DFT results

Q: What does DFT-r2SCAN give for an added hydrogen atom in amorphous Ta50N32O18 (mean over cells, at the most stable site) (remark: a learned potential made the glass)?
A: The distance from H to the nearest host atom is 1.96 Å and the coordination number of H is 2.7.